B3LYP-D4/C-PCM with no outer waters gives aqueous [Ge(C6H5O3)(OH)5]²⁻ (octahedral, singlet, ligand bound by 1 phenolic O; ligand, in any protonation state: maltolate) a highest harmonic frequency of 3812 cm-1.
B3LYP-D4/C-PCM with no outer waters gives [Mn(H3SiO4)2(H2O)4](aq) (octahedral, sextet, ligand bound by 2 O, protonated at O ×6; ligand, in any protonation state: silicate) a highest harmonic frequency of 3835 cm-1.
B3LYP-D4/C-PCM with no outer waters predicts that [Hf(C2H3NO2)(OH)4]2- in aqueous media (distorted octahedral, singlet, ligand bound by 1 O on N and 1 carbonyl O; ligand, in any protonation state: acetohydroxamate) has a highest harmonic frequency of 3835 cm-1.
B3LYP-D4/C-PCM with no outer waters gives [Hf(C6H4O2)2(OH)(H2O)2]⁻ in aqueous solution (pentagonal bipyramidal, singlet, ligand bound by 4 phenolic O; ligand, in any protonation state: catecholate) a highest harmonic frequency of 3829 cm-1.
B3LYP-D4/C-PCM with no outer waters predicts that [Ru(SO4)2(OH)(H2O)3]2- in aqueous media (octahedral, doublet, ligand bound by 2 sulfuryl O; ligand, in any protonation state: sulfate) has a highest harmonic frequency of 3772 cm-1.
B3LYP-D4/C-PCM with no outer waters predicts that aqueous-phase [Bi(H2PO4)2(H2O)4]+ (distorted pentagonal pyramidal, singlet, ligand bound by 2 phosphoryl O, protonated at phosphoryl O ×4; ligand, in any protonation state: phosphate) has a highest harmonic frequency of 3820 cm-1.
B3LYP-D4/C-PCM with no outer waters gives [AsO2(C3H2O4)(OH)]2- in aqueous media (tetrahedral, singlet, ligand bound by 1 carboxyl O; ligand, in any protonation state: malonate) a highest harmonic frequency of 3172 cm-1.
B3LYP-D4/C-PCM with no outer waters predicts that aqueous-phase [Mg(C2HO4)(H2O)4]+ (octahedral, singlet, ligand bound by 2 carboxyl O, protonated at carboxyl O; ligand, in any protonation state: oxalate) has a highest harmonic frequency of 3842 cm-1.
B3LYP-D4/C-PCM with no outer waters predicts that [TiO(C5H7O2)2(H2O)](aq) (distorted octahedral, singlet, ligand bound by 4 carbonyl O; ligand, in any protonation state: acetylacetonate) has a highest harmonic frequency of 3849 cm-1.
B3LYP-D4/C-PCM with no outer waters gives the aqueous [Mn(C2H3O2)(H2O)5]²⁺ ion (octahedral, quintet, ligand bound by 1 carboxyl O; ligand, in any protonation state: acetate) a highest harmonic frequency of 3820 cm-1.
B3LYP-D4/C-PCM with no outer waters gives [Sn(C2O4)2]2- in aqueous media (distorted seesaw, singlet, ligand bound by 4 carboxyl O; ligand, in any protonation state: oxalate) a highest harmonic frequency of 1680 cm-1.
B3LYP-D4/C-PCM with no outer waters gives aqueous [Sr(C6H4O2)(OH)(H2O)6]⁻ (distorted capped square antiprismatic, singlet, ligand bound by 2 phenolic O; ligand, in any protonation state: catecholate) a highest harmonic frequency of 3845 cm-1.